Simulation summary

short-circuited TiN(111)/Pca2_1-Hf$_{0.5}$Zr$_{0.5}$O$_{2}$(001)/TiN(111) heterostructure with each electrode terminated by its Ti plane, 8 cation planes thick, ordered alloy, rock-salt TiN strained to fit the film, abrupt single-domain model, polarization counted from cubic fluorite, with La in place of all the outermost cations and 1/2 O removed for each outermost cation at its top interface by spin-polarized r2SCAN+rVV10 on geometries relaxed without spin (remark: not checked against measurements) → energy difference between the polarities (polarized up minus down) -0.30 J/m²